First-principles data

Q: What does DD-r²SCANH give for C5H5N3Te (P-1)?
A: The calculated E_g^dir is 2.932 eV.